Computed values

Crystal  Space group  Case  Functional  Remark  Electron affinity (EA) [eV]  lab value
SnCrTe₃  -  2D sheet  DFT-PBEsol  -  4.68  -
Sn₃Si  P3m1, trigonal  (112̄0) facet, H-capped slab of thickness 4.4 Å  DFT-PBE  -  3.18  -
W2Se3S  Cm  sheet, 2 layers  PBE+D3(BJ)  doubtful  3.47  -
anti-CdCl2-type Cs₂O  -  (112̄0) facet, film thickness 18.6 Å  DFT (r2SCAN)  -  0.99  Cs2O (R-3m): electron affinity = 0.6 eV (n-type)
In₂Ga₂AlAs₅  R3m, rhombohedral  (112̄0) facet, film thickness 8.4 Å  HSEsol  -  3.80  -
2H-WTe2  P63/mmc  sheet, 2 layers  HSE06@PBE  -  3.30  -
Sn₂Ge₂SeTe₃  Cm, monoclinic  (0 1 0) facet, film thickness 4.3 Å  DFT-PBE  -  3.90  -
monoclinic wolframite ScNbO₄  -  (0 0 1) facet, film thickness 10.1 Å  r2SCAN+rVV10  -  3.57  -